compound & case & theory & remark & core-level O 1s binding energy (from the vacuum level of the adsorbate-free surface, calibrated to one measured line) [eV] & core-level O 1s binding-energy shift (relative to the substrate's own line) [eV] & initial-state part of the O 1s shift (relative to the substrate's own line) [eV] & final-state (screening) part of the O 1s shift (relative to the substrate's own line) [eV] \\
\hline
hydroxylated α-cristobalite SiO$_{2}$(101) (single silanols, 4.9 OH/nm²) & surface O atom (bonded to H and Si, and to Hf of the adsorbate; level with the adsorbate-free surface's top heavy atom) beside the adsorbed product of the step O-HfCl3* + MeOH → O-HfCl2(OMe)* + HCl (earlier: HfCl4 binds at O-H and loses Cl as HCl), surface coverage 0.61 nm⁻² & r2SCAN ΔSCF on r2SCAN+rVV10 geometries & its lab check passed, but had no case like this; the product may have lower forms & 539.38 & 1.41 & 1.24 & 0.17 \\